DFT results

DFT (PBEsol) predicts that GeSb<sub>2</sub>Se<sub>2</sub>Te<sub>2</sub> (R-3m) has a lowest zone-center optical phonon frequency (negative if imaginary) of 33.69 1/cm.